We ran r2SCAN on a neutral missing N atom in tetragonal NiThN₂ (space group #123) and found that its change of the net moment by a vacancy is 0.00 μB.
We ran r2SCAN on a neutral missing Si atom in triclinic Gd₁₆Si₈O₃₇ (space group #1) and found that its change of the net moment by a vacancy is 0.00 μB.
When a neutral missing O atom in monoclinic InSiO₂(AsO₄) (space group #5) is calculated with r2SCAN, the change of the net moment by a vacancy is 0.00 μB.
When a neutral Sr vacancy in SrY2Ge4O12 (space group P4/nbm) is calculated with r2SCAN, the change of the net moment by a vacancy is 2 μB.
When a neutral Te vacancy in KBiTeS (space group P21/c) is calculated with r2SCAN+rVV10, the change of the net moment by a vacancy is 0.00 μB.
When a neutral missing Mg atom in orthorhombic MgIrZn (space group #74) is calculated with r2SCAN, the change of the net moment by a vacancy is 0.17 μB.
When a neutral missing Te atom in orthorhombic InIr₃Te₂S₃ (space group #19) is calculated with r2SCAN+rVV10, the change of the net moment by a vacancy is 0.00 μB.
We ran r2SCAN on a neutral W vacancy in La2Y3TaWO12 (space group C2) and found that its change of the net moment by a vacancy is 0.00 μB.
When a neutral missing N atom in MAX-phase Zr₂InN is calculated with r2SCAN, the change of the net moment by a vacancy is 0.00 μB.
When a neutral missing O atom in cubic Ag₃Ta₄O₁₂ (space group #204) is calculated with r2SCAN, the change of the net moment by a vacancy is -2.25 μB.
We ran r2SCAN on a neutral missing Ga atom in orthorhombic Li₃Ga₃As₄O₁₂ (space group #18) and found that its change of the net moment by a vacancy is 1 μB.
We ran HSE06+D3 on a neutral missing S atom in rhombohedral PdMo₁₃S₂₆ (space group #146) and found that its change of the net moment by a vacancy is 0.00 μB.
When a neutral missing Ag atom in tetragonal Tl₂Ag₂HfTe₄ (space group #132) is calculated with r2SCAN+rVV10, the change of the net moment by a vacancy is 0.00 μB.
When a neutral missing O atom in monoclinic PtRhO₄ (space group #10) is calculated with r2SCAN, the change of the net moment by a vacancy is -0.18 μB.
When a neutral missing O atom in rhombohedral AcGaO₃ (space group #167) is calculated with r2SCAN, the change of the net moment by a vacancy is 0.00 μB.
We ran r2SCAN+rVV10 on a neutral missing Te atom in rhombohedral As₂Te₂Se (space group #166) and found that its change of the net moment by a vacancy is 0.00 μB.
When a neutral missing Se atom in tetragonal Sr₄LaAsSe₄ (space group #87) is calculated with r2SCAN+rVV10, the change of the net moment by a vacancy is 0.00 μB.
We ran r2SCAN+rVV10 on a neutral missing Se atom in trigonal InGeSe₃ (space group #162) and found that its change of the net moment by a vacancy is 0.00 μB.
When a neutral missing O atom in orthorhombic Cu₂W₄O₁₁Te₂ (space group #68) is calculated with r2SCAN, the change of the net moment by a vacancy is 0.00 μB.
When a neutral N vacancy in Li2TiN2 (space group P42/nmc) is calculated with r2SCAN, the change of the net moment by a vacancy is 1 μB.
We ran r2SCAN+rVV10 on a neutral missing Te atom in monoclinic IrOsSbTeS₂ (space group #4) and found that its change of the net moment by a vacancy is 0.00 μB.
We ran r2SCAN on a neutral missing Mg atom in tetragonal Mg₂Ir₅BeB₂ (space group #127) and found that its change of the net moment by a vacancy is 0.00 μB.
We ran r2SCAN on a neutral missing N atom in hexagonal FeV₃N₄ (space group #194) and found that its change of the net moment by a vacancy is 2.17 μB.
We ran r2SCAN on a neutral missing O atom in rhombohedral CuAl₃O₆ (space group #146) and found that its change of the net moment by a vacancy is -2 μB.
When a neutral In vacancy in La3IrIn5 (space group P-62m) is calculated with r2SCAN, the change of the net moment by a vacancy is 0.00 μB.
When a neutral missing I atom in monoclinic Ba₅BiI₅ (space group #12) is calculated with r2SCAN+rVV10, the change of the net moment by a vacancy is 0.00 μB.
When a neutral missing Te atom in hexagonal Ca₂CuAsTe (space group #194) is calculated with r2SCAN+rVV10, the change of the net moment by a vacancy is 0.00 μB.
When a neutral missing N atom in tetragonal Ti₈TaW₁₁N₂₀ (space group #99) is calculated with r2SCAN, the change of the net moment by a vacancy is 0.00 μB.
When a neutral Ag vacancy in AgCd2InS4 (space group Cmmm) is calculated with r2SCAN+rVV10, the change of the net moment by a vacancy is 0.00 μB.
We ran r2SCAN on a neutral N vacancy in MgZr2N (space group P63/mmc) and found that its change of the net moment by a vacancy is 0.00 μB.
We ran r2SCAN+rVV10 on a neutral Se vacancy in CaCdSe2 (space group R-3m) and found that its change of the net moment by a vacancy is 0.00 μB.
We ran r2SCAN on a neutral N vacancy in Y12Si24N43 (space group Cmm2) and found that its change of the net moment by a vacancy is -1 μB.